r2SCAN gives intermetallic Nb₁₁Os [Immm] (at 6 GPa) (remark: without LO-TO splitting) a highest optical phonon frequency at Γ of 250 1/cm.

HSE12 predicts that L12 Ni₃Sn (remark: without LO-TO splitting) has a highest optical phonon frequency at Γ of 259 1/cm.

r²SCAN+D3(BJ) predicts that ordered Hf₀.₈Ti₀.₂S₁.₂Se₀.₈ [P3m1] (-1% uniaxial strain along [1-100]) (remark: without LO-TO splitting) has a highest optical phonon frequency at Γ of 334 1/cm.

r²SCAN+rVV10 predicts that ZrMoSe₃Te [P3m1] (-0.5% biaxial strain in the (0001) plane) (remark: without LO-TO splitting) has a highest optical phonon frequency at Γ of 329 1/cm.

MACE-MPA-0 (machine-learned potential) predicts that intermetallic TaPt₂ [Cmcm] (remark: without LO-TO splitting) has a highest optical phonon frequency at Γ of 167 1/cm.

PBEsol predicts that CsNaSe [P4/nmm] (on the lattice of RbNaSe) (remark: without LO-TO splitting) has a highest optical phonon frequency at Γ of 204 1/cm.

r2SCAN gives SrN6 [Fddd] (remark: without LO-TO splitting) a highest optical phonon frequency at Γ of 2183 1/cm.

PET-OMat-S (machine-learned potential) predicts that TlCu₃S₂ (thallium copper sulfide) [C2/m] (remark: without LO-TO splitting) has a highest optical phonon frequency at Γ of 317 1/cm.

HSE06 gives intermetallic Mg₂Sr [Fd3̄m] (remark: without LO-TO splitting) a highest optical phonon frequency at Γ of 235 1/cm.

HSE06+D3 predicts that GaCl₂I [C2/m] (remark: without LO-TO splitting) has a highest optical phonon frequency at Γ of 417 1/cm.

HISS predicts that intermetallic SrMgZnGa₂ [I4̄m2] (at 2 GPa) (remark: without LO-TO splitting) has a highest optical phonon frequency at Γ of 256 1/cm.

SevenNet-0 (machine-learned potential) gives AuAl [Pnma] (remark: doubtful: it relaxed to a cell whose proportions differ from the given one's by over 8%; without LO-TO splitting) a highest optical phonon frequency at Γ of 253 1/cm.